LaIrSiC (No. 129) by r2SCAN => density 8.895 g/cm³, mean distance to the nearest neighbour 2.131 Å, lattice constant a 4.028 Å, lattice constant c 8.541 Å, mean distance from the C site to its first shell of neighbours 1.807 Å
Ta$_3$NbAs$_4$ (No. 5) by PET-OMat-S (machine-learned potential) => formation energy -0.56 eV per atom
Hf$_2$PtSe$_3$Te$_3$ (No. 8) by rVV10 => formation energy -0.76 eV per atom
PdNi$_2$Sn$_4$ (No. 166), pressure: 4 GPa by r2SCAN => lowest optical phonon at the zone centre (negative if imaginary) 86.93 cm⁻¹
ScAgSe$_2$ (No. 160) by HISS => theoretical band gap 2.15 eV
HgZn$_3$S$_3$Te (No. 160), +1.6% [1$\bar{1}$00] uniaxial strain by HSE06 => energy relative to the unstrained cell 1.351 meV/atom, uniaxial stress, positive in tension 1.150 GPa
BiSb3O8 (C2), +2% biaxial strain in the (001) plane by r2SCAN+D4 => theoretical smallest direct gap 3.027 eV
Ag$_2$Al (No. 225) by PBEsol => elastic constant C44 14.65 GPa, Poisson's ratio (Hill average) 0.436, longitudinal speed of sound in a polycrystal 3.753 km/s, transverse speed of sound in a polycrystal 1.267 km/s, elastic Debye temperature 162.2 K